Calculated properties

Q: What does Stillinger-Weber (force field) give for SeTe3Zn4 in Amm2, orthorhombic?
A: The bulk modulus K is 66 GPa.